Calculated properties

## trigonal AuCuSn2 in No. 156, -3.6% biaxial strain in the (0001) plane
optB88-vdW results
remark: doubtful
strain energy per atom: 23.96 meV atom⁻¹

## tetragonal strontium titanate in No. 99, +1.6% biaxial strain in the (001) plane, other dimensions held
r2SCAN meta-GGA results
strain energy per atom: 8.225 meV atom⁻¹
average in-plane stress (σxx + σyy)/2 (tensile > 0): 6.604 GPa

## orthorhombic Co4HfNbSi4 in No. 65, +2.4% biaxial strain in the (010) plane
MACE-MPA-0 (machine-learned potential) results
strain energy per atom: 12.31 meV atom⁻¹
average in-plane stress (σxx + σyy)/2 (tensile > 0): 6.029 GPa

## tetragonal Ba3GeO5 in No. 140, +0.5% biaxial strain in the (001) plane
DFT (PBE) results
strain energy per atom: 0.193 meV atom⁻¹
average in-plane stress (σxx + σyy)/2 (tensile > 0): 0.424 GPa